Calculated properties

With r²SCAN, we obtain for intermetallic Ac₂Au₃Al₄Sn (space group No. 115) a perceptual lightness L* of 77, an a* of 0.00, a CIE b* of -1 and a CIELAB chroma of 1. Calculations on RbTlGeS₃ (space group No. 12) with r2SCAN+rVV10 yield a ΔH_f of -0.82 eV per atom.